First-principles data

CuAgZnSiS4 (I-4); HSE06 (remark: doubtful: it includes the strain energy of another functional's geometry); formation energy from the elements: -0.62 eV/atom
Au2Zn (I4/mmm); optB86b-vdW; theoretical band gap E_g: 0.00 eV
Zn2HfO4 (Cmmm); r2SCAN; average volume per atom: 11.9 A^3/atom
MoTi2Al (Fm-3m), lattice fixed to that of MoMn2Al; HSE06; theoretical band gap E_g: 0.00 eV